First-principles data

Within HSE06, ordered Cd0.5Zn0.5S [#115] is found to have a calculated bandgap of 2.14 eV.
Within r²SCAN, ScNbAs2 [#187] (under 5 GPa pressure) is found to have a calculated bandgap of 0.00 eV.
Within HSE06@PBE, In2BAlN4 [#8] is found to have a calculated bandgap of 1.79 eV.
KIn2CAs [P4mm] was studied in TPSS, where its calculated bandgap equals 0.00 eV.
w-BN was studied in HSE06, where its calculated bandgap equals 6.54 eV. In the lab, BN (hexagonal (h-BN), P63/mmc) shows a band gap of 5.8 eV (reflection).
As2O5 [Fdd2] (+2.4% biaxial strain in the (100) plane, other dimensions held) was studied in HSE06@PBE, where its calculated bandgap equals 3.92 eV.
Within HSE03, rutile TiO2 (under 4.5 GPa pressure) is found to have a calculated bandgap of 3.00 eV. As measured, TiO2 (rutile, P42/mnm) at ambient pressure has a band gap of 3.1 eV (nominal reported gap).
ordered SnS0.5Se1.5 [#156] was studied in HSEsol, where its calculated bandgap equals 1.09 eV.